We ran DFT (r2SCAN) on cubic ScZrRuIr (F-43m) and found that its minimum Sc–Ir interatomic distance is 2.80 Å and its minimum Zr–Ru interatomic distance is 2.80 Å.